{"compound": "the reaction HCl* → Cl* + H* on Si-terminated tetragonal WSi2(112) precovered with 7.2 N per nm²", "system": "1.24 nm² cell", "method": "r2SCAN+rVV10//rev-vdW-DF2", "remark": "the same calculation in rev-vdW-DF2 missed its lab check on clean surfaces' barriers; the saddle has no imaginary mode on a rigid slab; the surface itself rearranges", "energy of the transition state less that on the clean surface, both relative to the gas [eV]": -0.08}
{"compound": "SiC", "space_group": "P63mc", "system": "Ta on Si's site at the C core of the basal 90° Shockley partial, 4H polytype, Burgers vector 1/3⟨1-100⟩, line along ⟨11-20⟩, glide plane (0001), core structure: glide set, with the single-period reconstruction, one defect per 12.3 Å of line", "method": "r²SCAN", "remark": "this method missed its lab check in Si", "binding energy to the dislocation (positive if they attract, Fermi level 0.51 eV above the valence band) [eV]": 1.34, "binding energy to the dislocation (positive if they attract, Fermi level 2.07 eV above the valence band) [eV]": 3.14}
{"compound": "gas-phase dissociative ionization e⁻ + Ru(CO)2(tBu-dad) → Ru(CO)2⁺ + tBu-dad + 2 e⁻", "system": "tBu-dad: 1,4-di-tert-butyl-1,4-diazabutadiene", "method": "B2GP-PLYP-D3(BJ)//ωB97X-D3(BJ)", "remark": "not checked against measurements; a ground state's spin is unsure", "thermochemical threshold energy at 0 K [eV]": 10.58}
{"compound": "lanthanum on the silicon site near the interface of a-La2O3 on a-SiO2", "system": "2.7 Å from interface 1 in a-SiO2, coordinated by 4 O", "method": "r²SCAN", "remark": "one site in one model; shallow levels aren't counted; includes a wider rearrangement of the stack", "stable charge across the gap of amorphous La2O3 [e]": -1}
{"compound": "amorphous InGaZnO_x (In/Ga/Zn molar ratio 10/1/1)", "system": "O atom (bonded to 3 In; 3.60 Å from the defect) at an O vacancy holding one H (charge +1; as H on metal; the missing O was bonded to 1 In, 1 Ga and 1 Zn; nearest metals Ga at 1.8 Å, Zn at 2.0 Å, In at 2.2 Å, In at 3.3 Å and In at 3.7 Å)", "method": "LAK on r2SCAN geometries", "remark": "such values missed their lab check; a learned potential made the glass; the structure isn't a minimum in HSE06; the sign means little, as η is near 1", "quadrupole coupling C_Q of ¹⁷O [MHz]": 4.00}
{"compound": "SiH3SiHSiH3 on Co/Si-terminated CoSi(100) in the presence of preadsorbed CO (3.4 × 10¹⁴ cm⁻²)", "system": "slab area 1.17 × 10⁻¹⁴ cm² per cell", "method": "rev-vdW-DF2", "remark": "an adsorbate has partly split", "net Bader charge on the adsorbate [e]": 0.17, "work function change on adsorption [eV]": -0.16, "highest harmonic wavenumber of the adsorbate [cm-1]": 2148}
{"compound": "SiH2I adsorbed on Si-terminated CoSi2(111) precovered with 0.7 iPr-dad per nm²", "system": "1.49 nm² cell, iPr-dad: 1,4-diisopropyl-1,4-diazabutadiene", "method": "optB88-vdW//rev-vdW-DF2", "remark": "the same calculation in rev-vdW-DF2 missed its lab check on clean surfaces", "formation energy (against SiH4(g), HI(g) and H2(g)) [eV]": -1.99}
{"compound": "h-boron nitride", "system": "substitutional silicon impurity at the boron site adjacent to a substitutional carbon impurity at the boron site, at the measured lattice, charge 0, atom: C with 3 N at 1.33 to 1.40 Å, part of the defect", "method": "HSE06 ΔSCF on r2SCAN geometries", "remark": "such values missed their lab check; less sure, as charge may have moved towards the hole", "core-level C 1s binding-energy shift (relative to C on N's site at charge -1) [eV]": 8.21}
{"compound": "single Cd atom on freestanding InSe monolayer with one Se vacancy in the top Se layer", "system": "relaxed adsorption geometry, approach from above", "method": "r2SCAN+rVV10", "remark": "this method missed its lab check", "height above the sheet's mid-plane [Å]": 4.76}
{"compound": "Be at the Σ5 symmetric tilt grain boundary with [001] tilt axis and (310) GB plane in bcc Mo", "system": "one segregated atom for every 0.78 nm² of boundary", "method": "RPBE", "remark": "the same calculation in r2SCAN missed its lab check", "segregation energy from a substitutional site in bulk Mo (negative if bound) (most stable site) [eV]": -1.06}
{"compound": "alpha-quartz germanium oxide", "system": "zirconium hopping between interstitial positions, path: the lowest for long-range travel along one line, charge +4", "method": "HSE", "remark": "not checked against measurements", "migration barrier [eV]": 0.85}
{"compound": "amorphous InGaZnO_x (In/Ga/Zn molar ratio 1/4/1)", "system": "Ga atom (bonded to 5 O; 3.43 Å from the defect) at an O vacancy holding one H (charge +1; as H on metal; the missing O was bonded to 1 In and 3 Ga; nearest metals Ga at 1.9 Å, Ga at 2.1 Å, Ga at 2.5 Å, In at 2.5 Å and Ga at 3.2 Å)", "method": "HSE06 on r2SCAN geometries", "remark": "such values missed their lab check; a learned potential made the glass; the sign means little, as η is near 1", "quadrupole coupling C_Q of ⁷¹Ga [MHz]": 12.5}